Simulation summary

Formula & Space group & System & expt. & Functional & Remark & Result \\
\hline
tetragonal SnO & - & +2.4% uniaxial strain along [110], other dimensions held & - & LDA & - & density of states within about 0.2 eV of the Fermi level 0.057 states/eV per atom; energy relative to the unstrained cell 5.432 meV/atom; uniaxial stress, positive in tension 4.369 GPa \\
USi$_{3}$ & Pm-3m & - & - & rVV10 & - & density of states within about 0.2 eV of the Fermi level 0.814 states/eV per atom; mean Fermi velocity 4.036 10⁵ m/s; shear modulus (Hill average) 92.83 GPa; Young's modulus (Hill average) 222.3 GPa; elastic constant C11 223.9 GPa; elastic constant C12 71.79 GPa \\
LaPdCuZn & R3m & - & - & LDA+SOC & - & density of states within about 0.2 eV of the Fermi level 0.623 states/eV per atom; mean Fermi velocity 4.790 10⁵ m/s \\
La3IrNi2Pb3 & P-62m & -2.25% biaxial strain in the (0001) plane, other dimensions held & - & BLYP & - & density of states within about 0.2 eV of the Fermi level 0.492 states/eV per atom \\
Ti$_{5}$C$_{4}$ & I4/m & on the lattice of Ti5N4 & - & TM & - & density of states within about 0.2 eV of the Fermi level 0.268 states/eV per atom \\
Sc$_{2}$Sn$_{3}$N$_{4}$ & P-3m1 & - & - & LDA & - & density of states within about 0.2 eV of the Fermi level 0.137 states/eV per atom \\
PtTe & P6$_{3}$/mmc & - & - & r2SCAN+SOC & - & density of states within about 0.2 eV of the Fermi level 0.543 states/eV per atom \\
WMo$_{2}$Pt & Amm2 & - & - & PBEsol & - & density of states within about 0.2 eV of the Fermi level 0.807 states/eV per atom \\
Au$_{2}$SnSb & P-6m2 & - & - & AM05 & - & density of states within about 0.2 eV of the Fermi level 0.418 states/eV per atom \\
Hf$_{2}$FeIr$_{3}$ & Cmmm & - & - & PBEsol & - & density of states within about 0.2 eV of the Fermi level 0.761 states/eV per atom; spin polarisation near the Fermi level -38.35 %; shear modulus (Hill average) 93.35 GPa; Young's modulus (Hill average) 246.9 GPa; largest spin moment on one atom 2.110 μB; Poisson's ratio (Hill average) 0.323 \\
ordered Pd$_{2}$AgZn$_{0.5}$Hg$_{0.5}$ & P4/mmm & - & - & r2SCAN & - & density of states within about 0.2 eV of the Fermi level 0.235 states/eV per atom \\
Pt$_{2}$PdTeSe$_{5}$ & Cm & - & - & PBEsol & doubtful & density of states within about 0.2 eV of the Fermi level 0.311 states/eV per atom \\
LaIrFeB2 & I-4m2 & on the lattice of ScIrFeB2 & - & r2SCAN+rVV10 & - & density of states within about 0.2 eV of the Fermi level 0.629 states/eV per atom \\
WMo$_{4}$Ni & P3m1 & - & - & PBEsol & - & density of states within about 0.2 eV of the Fermi level 1.018 states/eV per atom \\
La$_{2}$AlSi$_{2}$ & Immm & - & - & GAM & - & density of states within about 0.2 eV of the Fermi level 0.642 states/eV per atom \\
PdNiIn$_{4}$ & P4/mmm & on the lattice of PdAuIn4 & - & HSE06 & - & density of states within about 0.2 eV of the Fermi level 0.356 states/eV per atom \\
Ti$_{2}$InN MAX phase & - & +3% biaxial strain in the (0001) plane & - & TPSS & - & density of states within about 0.2 eV of the Fermi level 0.582 states/eV per atom \\
Hf$_{4}$CN$_{3}$ & Cmmm & - & - & r2SCAN & - & density of states within about 0.2 eV of the Fermi level 0.255 states/eV per atom \\
BaSnCu$_{2}$P$_{2}$ & P-3m1 & - & - & OFR2 & - & density of states within about 0.2 eV of the Fermi level 0.274 states/eV per atom \\
Co3Pt2Si5 & P4/mmm & - & - & r2SCAN & - & density of states within about 0.2 eV of the Fermi level 0.596 states/eV per atom \\
Mo$_{5}$Rh$_{3}$Ni$_{2}$ & Cm & at 10 GPa & - & PBEsol & - & density of states within about 0.2 eV of the Fermi level 0.875 states/eV per atom \\
LaNiO3 & Imma & -4.5% biaxial strain in the (001) plane & - & PBEsol & - & density of states within about 0.2 eV of the Fermi level 0.280 states/eV per atom; energy relative to the unstrained cell 45.03 meV/atom; mean in-plane stress, positive in tension -15.57 GPa \\
HfTa$_{2}$Fe$_{3}$ & P4/mmm & - & - & HSE06 & - & density of states within about 0.2 eV of the Fermi level 0.413 states/eV per atom; spin polarisation near the Fermi level 46.33 %; largest spin moment on one atom 1.999 μB \\
PtCu$_{3}$Al & Imm2 & - & - & HISS & - & density of states within about 0.2 eV of the Fermi level 0.237 states/eV per atom \\
BaCu$_{2}$SnGe & I4mm & -1.2% biaxial strain in the (001) plane & - & PBEsol & - & density of states within about 0.2 eV of the Fermi level 0.392 states/eV per atom; energy relative to the unstrained cell 2.228 meV/atom; mean in-plane stress, positive in tension -1.421 GPa \\
TiPtTe4 & P2/m & at 0.5 GPa & - & LDA & - & density of states within about 0.2 eV of the Fermi level 0.635 states/eV per atom \\
RuMo3 & P21/m & - & - & r2SCAN & - & density of states within about 0.2 eV of the Fermi level 0.839 states/eV per atom \\
AsS$_{2}$ & P-3m1 & - & - & vdW-DF3-opt2 & - & density of states within about 0.2 eV of the Fermi level 0.476 states/eV per atom; mean Fermi velocity 4.739 10⁵ m/s; energy relative to the P21 structure 108.8 meV/atom \\
VCu3 & P4/mmm & - & - & BLYP+SOC & - & density of states within about 0.2 eV of the Fermi level 0.728 states/eV per atom \\
LaRh$_{2}$O$_{6}$ & P-31m & +1.2% biaxial strain in the (10-10) plane & - & PBEsol & - & density of states within about 0.2 eV of the Fermi level 0.550 states/eV per atom; spin polarisation near the Fermi level -5.81 %; largest spin moment on one atom 0.735 μB; energy relative to the unstrained cell 1.579 meV/atom; mean in-plane stress, positive in tension 1.888 GPa \\
Au$_{2}$AgSn & R3m & on the lattice of Au2CuSn & - & rev-vdW-DF2 & - & density of states within about 0.2 eV of the Fermi level 0.295 states/eV per atom; mean Fermi velocity 10.89 10⁵ m/s \\
CoPd$_{3}$ & Cmmm & - & CoPd3 (phase not stated): ordered moment = 2 μB (for Co, neutron diffraction) & HISS & - & density of states within about 0.2 eV of the Fermi level 0.338 states/eV per atom; spin polarisation near the Fermi level -42.99 %; largest spin moment on one atom 2.565 μB \\